DFT results

[HSE06 hybrid DFT] Pt4 Sc1 Y1 Zn6 in Immm, No. 71: computed Eg = 0.00 eV